With r2SCAN, we obtain for Ti3Co20B6 [Fm-3m] an enthalpy of formation of -0.27 eV atom⁻¹.
With r2SCAN+rVV10, we obtain for Sr<sub>2</sub>Bi<sub>2</sub>S<sub>5</sub> [P-3m1] an enthalpy of formation of -1.31 eV atom⁻¹.